DFT results

MoTa7 (No. 166), under uniaxial strain of +2.4% in the [1-100] direction
functional: PET-OMat-S (machine-learned potential)
volume: 18.0 Å³/atom

Pd3Mn3Fe (No. 8)
functional: HSE06 hybrid DFT
remark: not the ground state
density of states within about 0.2 eV of the Fermi level: 0.311 states/eV per atom
spin polarisation near the Fermi level: -28.98 %
largest spin moment on one atom: 4.327 μB